Calculated properties

first intermediate in the aqueous cleavage of the Sn-O bond of Sn(CH3)(OH)2-OSn(OH)2CH3 (a cluster model of a tin-oxo resist) by HF, 3 further explicit waters, etchant at 1 mol/L, a path on which the metal first binds the new group; at this point: with the bond whole and a new group other than water on the metal by ωB97M-V/SMD//B3LYP-D4 -> Wiberg bond index (WBI) for the Sn-O bond to the departing group 0.66, intrinsic atomic orbital partial charge on the central tin atom 1.88 e, IAO atomic charge on the departing O atom -1.01 e, Wiberg bond order of the new Sn–F bond 0.40
transition state in the aqueous cleavage of the Sn-O bond of Sn(OH)3-OSn(OH)3 (a cluster model of SnO2) by acid hydrolysis with H3O⁺, 4 further explicit waters, etchant at 1 mol/L, hydrolysis; at this point: Sn-O breaks by ωB97M-V/SMD//B3LYP-D4 -> Wiberg bond index (WBI) for the Sn-O bond to the departing group 0.07, intrinsic atomic orbital partial charge on the central tin atom 1.98 e, IAO atomic charge on the departing O atom -0.88 e
the first intermediate in the aqueous cleavage of the Sn-O bond of Sn(OH)3-OGa(OH)2(H2O) (a cluster model of an oxide of In, Ga, Zn or Sn, such as IGZO or ITO) by oxalic acid, 3 further explicit waters, etchant at 1 mol/L, a path on which the metal first binds the new group; at this point: with the bond whole and a new group other than water on the metal by ωB97M-V/SMD//B3LYP-D4 -> Wiberg bond index (WBI) for the Sn-O bond to the departing group 0.42, intrinsic atomic orbital partial charge on the central tin atom 1.97 e, IAO atomic charge on the departing O atom -0.84 e
first transition state for Sn-O bond cleavage by HF with H₃O⁺ in the SnO₂ cluster model Sn(OH)₃-OSn(OH)₃ in water, 3 further explicit waters, etchant at 1 mol/L, its parts already together, a path on which the metal first binds the new group; at this point: Sn-F forms by ωB97M-V/SMD//B3LYP-D4 -> Wiberg bond index (WBI) for the Sn-O bond to the departing group 0.47, intrinsic atomic orbital partial charge on the central tin atom 2.00 e, IAO atomic charge on the departing O atom -0.83 e, Wiberg index for the partially formed Sn-F bond 0.05